Calculated properties

compound & space group & system & method & remark & result \\
\hline
orthorhombic W$_{3}$MoS$_{4}$Se$_{4}$ & Pmm2 & under 0.5 GPa pressure & rev-vdW-DF2 & - & longest distance from S to its first shell of neighbours 2.432 Å; change in volume -1.131 % \\
triclinic Pd$_{3}$PtSe$_{4}$S$_{4}$ & P$\bar{1}$ & - & PBEsol & - & longest distance from S to its first shell of neighbours 2.358 Å \\
berthierite (FeSb$_{2}$S$_{4}$) & Pnma & - & r2SCAN & doubtful & longest distance from S to its first shell of neighbours 2.459 Å \\
monoclinic ZrSnS$_{4}$ & P2/m & +1% strain applied along the [001] axis & PBE+D3(BJ) & - & longest distance from S to its first shell of neighbours 2.649 Å; mean transverse strain -0.262 % \\